First-principles data

La4PdO7 (C2/m), (20-1) surface / the study of adsorption in HSE06+D4 (starting from r2SCAN's structures) / adsorption energy ΔE_H calculated with HSE06+D4 -0.45 eV